First-principles data

At the HSE06+SOC level, Ag1 Cl3 Cs1 (I4/mmm) shows a Seebeck coefficient along a at zero doping and T = 300 K of -8 uV/K, a Seebeck coefficient along a at zero doping and T = 600 K of -15 uV/K, a Seebeck coefficient along a at zero doping and T = 900 K of -18 uV/K, a thermopower S (undoped, c direction, 300 K) of 7 uV/K, a thermopower S (undoped, c direction, 600 K) of 11 uV/K and a thermopower S (undoped, c direction, 900 K) of 14 uV/K.

At the r2SCAN+SOC level, electrons in MgZnSeS (P3m1) shows a Seebeck coefficient at 600 K and a carrier concentration of 1e+18 cm⁻³ of -383 uV/K, a Seebeck coefficient at 600 K and a carrier concentration of 1e+19 cm⁻³ of -196 uV/K and a Seebeck coefficient at 600 K and a carrier concentration of 1e+20 cm⁻³ of -63 uV/K.